Crystal  Symmetry  Functional  Remark  Heat of formation [eV/atom]
trigonal Hf₃PtS₃Se₅  P3m1  MACE-MPA-0+D3(BJ) (machine-learned potential)  -  -1.26
trigonal TiSnS₂Se₂  P3m1  PBE  doubtful: it includes the strain energy of another functional's geometry  -0.73
monoclinic Zr₂TiMoSi₈  P2  LAK  doubtful: it includes the strain energy of another functional's geometry  -0.36
hexagonal LuCr₆Ge₆  P6/mmm  PBE  -  -0.19